Formula, Space group, System, Method, Remark, Result
"silanol-terminated SiO₂ (α-cristobalite, (101) face) with 4.9 single ≡Si–OH sites per nm²", -, "C atom (in C6H17N2OZr; bonded to 3 H and N; C-N 1.45 Å) of the adsorbed product of the step O-Zr(NEtMe)3* + H2O → O-Zr(NEtMe)2(OH)* + HNEtMe (earlier: Zr(NEtMe)4 binds at O-H and loses NEtMe as HNEtMe), adsorbed at an areal density of 0.61/nm²", r2SCAN ΔSCF on r2SCAN+rVV10 geometries, not checked against measurements; the product may have lower forms, "C 1s core-level binding-energy shift relative to C bonded to 3 H and N in gaseous Zr(NEtMe)4, averaged over 4 such atoms 0.36 eV; initial-state part of the C 1s shift (relative to C bonded to 3 H and N in gaseous Zr(NEtMe)4, a mean over 4 such atoms) 0.68 eV; final-state (screening) part of the C 1s shift (relative to C bonded to 3 H and N in gaseous Zr(NEtMe)4, a mean over 4 such atoms) -0.32 eV"
the gas-phase protolysis Rh(C2H4)2Cp + CH3C(O)OH → Rh(CH3C(O)O)(C2H4)2 + CpH, -, -, transition-state theory with Eckart tunneling on r2SCAN-D4//ωB97X-D3(BJ), "the same calculation in ωB97M-V missed its lab check on rates; part of the path wasn't followed, so the barrier may be higher", log₁₀[k_∞(100 °C)/(cm³ molec⁻¹ s⁻¹)] -26.6; log₁₀[k_∞(200 °C)/(cm³ molec⁻¹ s⁻¹)] -24.3; log₁₀[k_∞(300 °C)/(cm³ molec⁻¹ s⁻¹)] -22.8; log₁₀[k_∞(400 °C)/(cm³ molec⁻¹ s⁻¹)] -21.7
wurtzite AlN, -, "C replacing N complexed with Ga replacing Al, charge 0, spin 1/2, about C1 symmetry, nucleus: Al with 3 N at 1.87 to 1.92 Å and 1 C at 1.95 Å, 1.95 Å from the atom with the most spin", r2SCAN on HSE06 geometries, the isotropic part lacks core polarization, ²⁷Al isotropic hyperfine coupling constant -4.24 MHz; b(²⁷Al) = (A_∥ − A_iso)/2 6.54 MHz
Si vacancy near the interface of Al₂O₃ on the (0001) face of 4H-SiC, -, "in 4H-SiC at 0.8 Å from interface 1, the Si-face (0001) side contacting Al₂O₃, (3C, 1O)-coordinated site", TASK, one site in one model; the defect moves or rebonds away from this site; includes a wider rearrangement of the stack; a broken-symmetry spin state; the same calculation in HSE06 missed its lab check, "spacing of the (q/q−1) and (q+1/q) charge transition levels, U_eff = ε(q/q−1) − ε(q+1/q), at q = 0 -1.47 eV; spacing of the (q/q−1) and (q+1/q) charge transition levels, U_eff = ε(q/q−1) − ε(q+1/q), at q = -1 0.87 eV"
rutile SnO2, P42/mnm, "Mo on Sn's site, in its lowest form at each charge", DFT-HSE06, the supercell may bias an open shell's anisotropy; not checked against measurements, "CTL (+1/0) referenced to the valence band edge, cell volume changed hydrostatically by -1.5% 2.734 eV; CTL (+1/0) referenced to the valence band edge, cell volume changed hydrostatically by +1.5% 2.637 eV; Fermi level above E_V at which the stable charge state changes between +1 and 0, with -2% biaxial strain in the (001) plane 2.799 eV; Fermi level above E_V at which the stable charge state changes between +1 and 0, with +2% biaxial strain in the (001) plane 2.602 eV; (+1/0) charge transition level above the VBM at -1% strain under uniaxial stress along [100] 2.696 eV; (+1/0) charge transition level above the VBM at +1% strain under uniaxial stress along [100] 2.675 eV"
"Pca2₁ HfO₂ with 3.12% Be on cation sites, compensated by vacancies on 1.56% of O sites", -, "film orientation (001), biaxial strain -2%, one Hf₃₁BeO₆₃ SQS, switching path: uniform, polar ↔ spacer layer swap", HSE06 on r2SCAN+rVV10 geometries, not checked against measurements, polarisation switching barrier 56.9 meV per formula unit
Si_Ga near the SiO₂/GaN polar-face interfaces, -, "3.3 Å into the GaN from interface 1, the Ga face, (0001), of GaN against SiO2, at a site bonded to 4 N, Fermi level at the VBM of GaN, against Si and α-Ga", HISS, one site in one model; a hybrid's energy for a metal is a doubtful reference; not checked against measurements, formation energy of the +1 charge state -3.53 eV; formation energy of the 0 charge state -0.11 eV; formation energy of the -1 charge state 4.06 eV
[Fe(C₂H₇NO)₂(H₂O)₂]²⁺ complex in water, -, "octahedral, quintet, ligand bound by 2 alcohol OH and 2 amine N, protonated at coordinated alcohol O ×2; ligand, in any protonation state: ethanolamine", ωB97M-V/SMD//B3LYP-D4 with no outer waters, -, Fe IAO atomic charge 1.40 e; mean intrinsic atomic orbital charge per ethanolamine ligand 0.21 e; average IAO charge per water ligand 0.09 e; IAO charge on the most positive H 0.437 e; spin population at the Fe center 3.78
reaction AlH3(N(CH3)3)* → AlH2(N(CH3)3)* + H* on Al/Sc-terminated Al3Sc(111) precovered with 2.5 (MeCp) per nm², -, 2.03 nm² surface supercell, harmonic transition-state theory on optB88-vdW//rev-vdW-DF2, "the same calculation in rev-vdW-DF2 missed its lab check on clean surfaces' barriers; the surface itself rearranges; may include a further rebuilding of the surface; may be too fast, as any rise to the separated fragments isn't counted", "base-10 logarithm of the reaction probability per incident gas molecule at 300 °C, if not blocked by the layer -0.1"
hydroxylated monoclinic HfO₂ (-111) with terminal and bridging OH densities of 2.3 and 2.3 nm⁻² respectively, -, "reaction O-TaCl4* + H2O → O-TaCl3(OH)* + HCl (co-reactant's ligand exchange; following O-H* + TaCl5 → O-TaCl4* + HCl; the grafted Ta is bonded to two O of the surface), 1.31 nm² surface cell", HSE06-D3(BJ)//r2SCAN+rVV10, r2SCAN+rVV10 missed its lab check on barriers; a higher saddle may lie on the way; the barrier may be largely the molecule's release from another site; the products lie above the transition state; the reference surface relaxed to a lower form; the saddle covers only part of the step; the surface rearranged as it relaxed, ΔE‡ relative to the adsorbed reactants 1.25 eV; ΔE_TS (vs. separated reactants) -0.21 eV; overall ΔE‡ including the desorption step (greatest rise from any state to any that follows it) 1.65 eV
gas-phase reaction TaF₃I₂ + HI → TaF₂I₃ + HF, -, -, ωB97M-V//ωB97X-D3(BJ), this method missed its lab check on transition metals' reaction enthalpies, enthalpy change of the reaction at 298 K 46.4 kJ/mol; Gibbs free energy of the products relative to the reactants at 100 °C and 1 bar 52.8 kJ/mol; Gibbs free energy of the products relative to the reactants at 200 °C and 1 bar 54.8 kJ/mol; Gibbs free energy of the products relative to the reactants at 300 °C and 1 bar 56.7 kJ/mol; Gibbs free energy of the products relative to the reactants at 400 °C and 1 bar 58.7 kJ/mol
3C-SiC, -, "Ni replacing Si, 3C polytype, charge 0, spin 1, about Cs symmetry, nucleus: Ni with 4 C at 1.95 to 1.96 Å, part of the defect and with the most spin", DFT-HSE06, -, ∫(ρ↑ − ρ↓) dV over the atom's Voronoi cell 1.331 electrons; s-projected spin magnetization within the atom's PAW sphere 0.004 electrons; site-projected net spin of p character (PAW sphere) 0.063 electrons; d-projected spin magnetization within the atom's PAW sphere 1.162 electrons